compound  space group  case  method  remark  result  experiment
CsCl-type PdAl  -  -  DFT-HSE06  -  computed band gap 0.0 eV  -
ZnSnO3  -  sheet, two layers, parallel, O over a deeper O  HSE12s  doubtful  ionization energy 6.4 eV  -
CsPbAs  R3m  -  DFT-HSE06  -  formation energy -0.4 eV per atom  -
KCuC2  No. 123  -  DFT-HSE06  -  formation energy 0.2 eV per atom  -
InGaBiAs  No. 115  2 + 2 superlattice  PET-MAD-S 1.6 (machine-learned potential)  -  shear modulus (Hill average) 24.31 GPa; Young's modulus (Hill average) 62.15 GPa; elastic constant C11 79.59 GPa; elastic constant C12 24.75 GPa; elastic constant C13 35.81 GPa; elastic constant C33 68.50 GPa  -
MoNi  No. 51  -  DFT-HSE06  -  formation energy 0.1 eV per atom  -
Th2CuAgAsPO2  Pm  2 + 2 superlattice  DFT-r2SCAN  -  formation energy -2.1 eV per atom  -
Fe2CoNi4W  No. 123  1 + 1 superlattice  DFT-PBEsol  -  density of states within about 0.4 eV of the Fermi level 0.941 states/eV per atom; spin polarisation near the Fermi level -47.97 %; largest spin moment on one atom 2.599 μB  -
GaSe  -  sheet, two layers, turned 180°, Se over a deeper Se  HSEsol  -  ionization energy 6.0 eV  -
ZrSnSSe3  No. 8  -  r²SCAN+D3(BJ)  -  lattice constant a 13.93 Å; lattice constant b 3.761 Å; lattice constant c 6.594 Å; density 5.198 g/cm³; mean distance to the nearest neighbour 2.619 Å; β of the conventional cell 117.6 °  -
ordered Zn0.5Cd0.5S  No. 123  1 + 1 superlattice  TPSS  -  density of states within about 0.4 eV of the Fermi level 0.203 states/eV per atom  -
La2NiPtGe4  C2/m  2 + 2 superlattice  HSEsol  -  volume 20 Å³ per atom  -
A15 Mo3Pt  Pm-3n  -  DFT-r2SCAN  -  density 12.92 g/cm³; mean distance to the nearest neighbour 2.568 Å; lattice constant a 4.989 Å; mean distance from Pt to its 12 nearest neighbours 2.789 Å  a = 4.987 Å
CoCu2  No. 63  -  DFT-r2SCAN  -  density of states within about 0.4 eV of the Fermi level 0.602 states/eV per atom; spin polarisation near the Fermi level -51.74 %; largest spin moment on one atom 1.851 μB  -
Pt2In3  No. 164  -  PET-MAD-S 1.6 (machine-learned potential)  -  volume 20 Å³ per atom  -
FrKAgAuTe2  No. 156  1 + 1 superlattice  DFT-HSE06  -  formation energy -0.7 eV per atom  -